First-principles data

* AuInPd$_2$ [P4/mmm]: DFT (r2SCAN) cell length a 4.142 Å, c-axis lattice parameter 3.874 Å
* Cl$_2$O$_4$Sr [Ccce], 2D slab, 1L nanosheet: r2SCAN+D3(BJ) EA 1.6 eV
* MgCdZn4S2Se4 [P1]: hybrid DFT (HSE06) mean separation ⟨d⟩ between cadmium and its 4 closest neighbors 2.609 Å
* scheelite hafnium germanate, point defect Cu$_{Ge}$, 1 of 4 replaced: r2SCAN+rVV10 calculated largest energy gap near the Fermi level 3.828 eV, calculated E$_{LUMO}$ − E$_{HOMO}$ 0.336 eV
* S$_3$SeTaTl$_3$ [R3m]: hybrid DFT (HSE06) calculated largest energy gap near the Fermi level 2.953 eV, calculated E$_{LUMO}$ − E$_{HOMO}$ 2.953 eV
* (110)-oriented GaSc$_2$Zn surface [Fm-3m], film thickness 11.7 Å: hybrid DFT (HSE06) (remark: doubtful: it includes the strain energy of another functional's geometry) γ$_{surf}$ 1.4 J m⁻²
* AuCuSi$_2$Y, (100) surface slab, thickness ≈ 10 Å: HISS workfunction 4.3 eV
* LiRuZnZr$_3$ [I4/mmm]: LDA (VWN) (remark: doubtful: it includes the strain energy of another functional's geometry) energy relative to the composition-weighted average of Zr$_3$RuZn$_2$ and Zr$_3$RuLi$_2$ in their P4/mmm forms -41.06 meV/atom
* HfS$_5$Se$_3$Sn$_3$ [Pm]: r2SCAN+rVV10 calculated largest energy gap near the Fermi level 0.619 eV, calculated E$_{LUMO}$ − E$_{HOMO}$ 0.619 eV
* Hf5Se4 [I4/m], (110) surface, 7.3 Å film: DFT-PBEsol (remark: doubtful) density of electronic states g(E) within roughly 0.2 eV on either side of the Fermi level 0.321 states/eV per atom
* Al$_2$InP$_3$ [Cc]: GW (G0W0 from r2SCAN) calculated band gap E$_g$ 2.5 eV
* In$_7$MgSr$_2$ [P-4m2], neutral point defect Sr$_{Mg}$, 40 atoms per supercell: DFT-PBEsol density of electronic states g(E) within roughly 0.4 eV on either side of the Fermi level 0.343 states/eV per atom
* GePdPt [P6$_3$mc]: PET-OMAD-S (machine-learned potential) (remark: without LO-TO splitting) top zone-centre optical mode 231 1/cm
* tetradymite-type Sb$_2$SeTe$_2$ [R-3m], point defect Ge$_{Se}$, 1 of 7 replaced: r2SCAN+D3(BJ) substitution energy E$_{sub}$ 1.9 eV
* (110)-oriented cubic mercuric fluoride surface, film thickness 3.9 Å: vdW-DF EA 5.9 eV
* O$_{11}$SrTa$_4$ [P6$_3$22], point defect Hf$_{Ta}$ (site 2 of 2), 1 of 8 replaced: mBEEF total magnetic moment per cell 1.001 μB, highest spin moment of any atom 0.406 μB
* (11-20)-oriented ordered K$_{0.5}$Na$_{0.5}$GeAs surface [P3m1], film thickness 5.7 Å: LAK (remark: doubtful: it includes the strain energy of another functional's geometry) γ$_{surf}$ 0.4 J m⁻²
* MgNi$_4$Sc [F-43m]: DFT (r2SCAN) cell length a 6.786 Å
* teepleite (BClH$_4$Na$_2$O$_4$): DFT (LDA) calculated largest energy gap near the Fermi level 4.483 eV, calculated E$_{LUMO}$ − E$_{HOMO}$ 4.483 eV
* O$_2$SnV [R-3m], point defect Bi$_{Sn}$, 1 of 7 replaced: DFT (r2SCAN) (remark: doubtful: the run may have ended in a false, metastable or unconverged electronic or spin state) density of electronic states g(E) within roughly 0.4 eV on either side of the Fermi level 0.439 states/eV per atom, spin polarization around the Fermi energy 72.79 %, total magnetic moment per cell 13.69 μB, highest spin moment of any atom 1.670 μB
* Hf3NbN4 [R-3m], (11-20) surface, 7.9 Å film: DFT (r2SCAN) γ$_{surf}$ 2.8 J m⁻²
* PbSnO$_3$ (lead metastannate) [R-3c], (11-20) slab, film thickness 11.6 Å: DFT (r2SCAN) γ$_{surf}$ 1.2 J m⁻²
* AlAu$_2$LaZn [I-4m2]: PET-OMAD-S (machine-learned potential) formation energy -0.6 eV/atom
* Au$_2$InZn$_2$ [I4/mmm], neutral point defect V$_{In}$, 25 atoms per supercell: hybrid DFT (HSE06) density of electronic states g(E) within roughly 0.4 eV on either side of the Fermi level 0.264 states/eV per atom
* In6Al7 [R-3m], neutral Al vacancy (6-fold site), 26-atom cell: DFT (r2SCAN) mean outward NN displacement Δr around the defect -0.144 Å, maximum host-atom displacement 0.192 Å
* Ag$_3$Al$_4$ [R3m], point defect Hg$_{Al}$ (site 4 of 4), 1 of 16 replaced: DFT (r2SCAN) cell length a 2.945 Å, c-axis lattice parameter 46.62 Å, ⟨d$_{NN}$⟩ (dopant site, 12-fold coordination) 2.902 Å, relative variation of the volume per atom 1.403 %
* Ga5AlPNAs4 [Cm]: DFT (r2SCAN) mean separation ⟨d⟩ between nitrogen and its 4 closest neighbors 2.099 Å, mean separation ⟨d⟩ between phosphorus and its 4 closest neighbors 2.344 Å
* CuRb$_5$Sb$_2$ [R-3m]: PET-OMat-S+D3(BJ) (machine-learned potential) elastic constant C$_{44}$ 3.45 GPa, ν$_{VRH}$ 0.308, longitudinal acoustic velocity (polycrystalline average) 2.481 km/s, v$_t$ (polycrystal) 1.308 km/s, elastic-constant Debye temperature T$_D$ 128.7 K
* Ag$_6$AlCu$_5$ [Amm2], neutral point defect V$_{Cu}$ (next to 7 Ag and 5 Cu), 36 atoms per supercell: hybrid DFT (HSE06) density of electronic states g(E) within roughly 0.4 eV on either side of the Fermi level 0.253 states/eV per atom
* C$_8$Ta$_5$Ti$_3$ [R3m], point defect Nb$_{Ta}$ (site 3 of 5), doped with 20% niobium: r2SCAN+SOC density of electronic states g(E) within roughly 0.4 eV on either side of the Fermi level 0.283 states/eV per atom
* CaIn$_3$ [P6$_3$/mmc], point defect Sc$_{Ca}$, 1 of 6 replaced: r2SCAN+SOC density of electronic states g(E) within roughly 0.4 eV on either side of the Fermi level 0.460 states/eV per atom
* Al$_3$Ni$_2$Rh [P4/mmm]: DFT (r2SCAN) cell length a 2.904 Å, c-axis lattice parameter 8.726 Å